DFT results

Compound; System; Method; Result
the transition state of the gas-phase protolysis Ru(NH2)Cl3 + NH3 → Ru(NH2)2Cl2 + HCl; singlet path; ωB97X-D3(BJ); "interatomic distance R(Ru-Cl) of the cleaving bond 2.54 Å; Ru–Cl Mayer BO (bond being broken) 0.47; interatomic distance R(H-N) of the cleaving bond 1.58 Å; H–N Mayer BO (bond being broken) 0.19; r(Ru–N) for the bond being formed 1.94 Å; forming-bond Ru-N Mayer BO 0.91"
gas-phase insertion transition state [RuCl₂(CO)₃···SiCl₂]‡ leading to Ru(SiCl₃)Cl(CO)₃; reaction step 2 of 2 on the singlet potential energy surface; ωB97X-V; "ruthenium–chlorine distance for the bond that the reaction cleaves 3.30 Å; MBO(Ru–Cl) for the bond broken during the reaction 0.10; Ru–Si separation for the bond created by the reaction 2.30 Å; Mayer bond order for the ruthenium–silicon bond established in the course of the reaction 0.97; Si–Cl separation for the bond created by the reaction 2.06 Å; Mayer bond order for the silicon–chlorine bond established in the course of the reaction 1.13"